Simulation summary

When the (010) surface of Cu2MgSiS4 [Pmn21] is calculated with r2SCAN, the surface energy σ is 0.3 J m-2.
When the (11-3) facet of monoclinic Tl<sub>2</sub>CS<sub>3</sub> [#15] is calculated with r²SCAN+rVV10, the surface energy σ is 0.3 J m-2.
When In3AsSe3 [Pm] is calculated with r²SCAN+rVV10, the density ρ is 5.34 g/cm3, the decomposition energy (negative if stable) is 18 meV per atom and the E<sub>coh</sub> per atom is 3.30 eV/atom.
We ran r2SCAN on orthorhombic Ba<sub>3</sub>AgCdS<sub>3</sub>F<sub>3</sub> [#59] and found that its elastic shear modulus is 27 GPa and its Young's modulus E is 70 GPa.
When orthorhombic LiCa<sub>2</sub>Si<sub>3</sub> [#69] is calculated with r2SCAN, the ΔH<sub>f</sub> is -0.5 eV/atom.
We ran r²SCAN+rVV10 on cubic Ac<sub>3</sub>SbTe<sub>3</sub> [#198] and found that its ΔH<sub>f</sub> is -1.8 eV/atom.
When triclinic CaCo<sub>3</sub>V<sub>4</sub>O<sub>12</sub> [#1] is calculated with r²SCAN+U, the cell volume per atom is 10 Å³ per atom.
When LiSr2SiB3O9 [P63/m] is calculated with r2SCAN, the elastic shear modulus is 102 GPa and the Young's modulus E is 253 GPa.